Calculated properties

| Compound | Symmetry | Method | Shortest Nb-Zn distance [Å] | Shortest Zn-Zn distance [Å] |
|---|---|---|---|---|
| Zn16Nb | Cmcm, orthorhombic | rev-vdW-DF2 | 2.767 | 2.497 |